[r2SCAN+U+rVV10] Rb2VBr4 in I4/mmm: ΔH_f = -1.65 eV per atom
[DFT-r2SCAN] triclinic Zr2ON2 in P1, no. 1: ΔH_f = -2.40 eV per atom
[DFT-r2SCAN] cubic ScTaFeCo in F-43m, no. 216: ΔH_f = -0.11 eV per atom
[r2SCAN+rVV10] monoclinic C8H24Cl2N2Si4 in P21/c, no. 14: ΔH_f = -0.41 eV per atom
[DFT-r2SCAN] Ir2PdSn4 in R-3m: ΔH_f = -0.32 eV per atom
[r2SCAN+rVV10] trigonal MnAt2 in P-3m1, no. 164: ΔH_f = -0.58 eV per atom
[DFT-r2SCAN] orthorhombic HfTiMn in Imma, no. 74: ΔH_f = -0.07 eV per atom
[r2SCAN+U] Li2AgCrF8 in Cmmm: ΔH_f = -2.51 eV per atom
[r2SCAN+rVV10] C34H26F2N10O4Pd in P-1: ΔH_f = -0.02 eV per atom
[DFT-r2SCAN] hexagonal pentacopper silicide in P-62m, no. 189: ΔH_f = -0.05 eV per atom
[DFT-r2SCAN] tetragonal Y2Co4GaGe3 in P-4m2, no. 115: ΔH_f = -0.47 eV per atom
[DFT-r2SCAN] Ti5Sb3Se in P63/mcm: ΔH_f = -0.66 eV per atom
[DFT-r2SCAN] cubic TaMnCoGa in F-43m, no. 216: ΔH_f = -0.18 eV per atom
[DFT-r2SCAN] GdSb5O12 in R-3m: ΔH_f = -1.84 eV per atom
[DFT-r2SCAN] tetragonal MgPd2Al in P4/mmm, no. 123: ΔH_f = -0.83 eV per atom
[r2SCAN+U] orthorhombic SrMg14NiO16 in Pmmm, no. 47: ΔH_f = -2.84 eV per atom
[DFT-r2SCAN] Zr2Pt9Al in P4/mmm: ΔH_f = -0.99 eV per atom
[DFT-r2SCAN] orthorhombic Sr2Au2Sn in Immm, no. 71: ΔH_f = -0.80 eV per atom
[r2SCAN+U+rVV10] trigonal TlNiCoCl6 in P312, no. 149: ΔH_f = -0.89 eV per atom
[DFT-r2SCAN] cubic LiScPtSi in F-43m, no. 216: ΔH_f = -0.98 eV per atom
[DFT-r2SCAN] orthorhombic Ac3GaSi3 in Imm2, no. 44: ΔH_f = -0.67 eV per atom
[DFT-r2SCAN] tetragonal MnCo3Al2 in P4/mmm, no. 123: ΔH_f = -0.39 eV per atom
[r2SCAN+U] rhombohedral CaBi2MnO6 in R3, no. 146: ΔH_f = -1.90 eV per atom
[DFT-r2SCAN] tetragonal Mg3AsN in P4/mbm, no. 127: ΔH_f = -0.89 eV per atom
[DFT-r2SCAN] rhombohedral Ca3Ag2Zn7 in R-3m, no. 166: ΔH_f = -0.27 eV per atom
[r2SCAN+rVV10] Tl4TmBi3S8 in R-3m: ΔH_f = -0.81 eV per atom
[r2SCAN+rVV10] triclinic C4H12O14P2Zn in P-1, no. 2: ΔH_f = -1.26 eV per atom
[DFT-r2SCAN] orthorhombic BaIr2Zn5 in Immm, no. 71: ΔH_f = -0.27 eV per atom
[DFT-r2SCAN] orthorhombic sodium iodate in Pnma, no. 62: ΔH_f = -0.96 eV per atom; vs measured: formation enthalpy -481.79 kJ/mol (298 K)
[DFT-r2SCAN] orthorhombic TiNbPd2 in Pmmm, no. 47: ΔH_f = -0.41 eV per atom
[r2SCAN+rVV10] monoclinic TlAgLaCl5 in C2/c, no. 15: ΔH_f = -1.81 eV per atom
[r2SCAN+rVV10] Na2LiGaI4 in P2/m: ΔH_f = -1.12 eV per atom